Calculated properties

Crystal, Case, Method, Minimum Zr–OH Wiberg bond order, max. WBI(Zr–OH), Lowest Zr–O(H2O) WBI, max Wiberg BO for Zr–aqua bonds
aqueous [Zr(OH)4(H2O)2], "distorted octahedral, singlet", ωB97M-V/SMD//B3LYP-D4 with no outer waters, 0.70, 0.83, 0.25, 0.27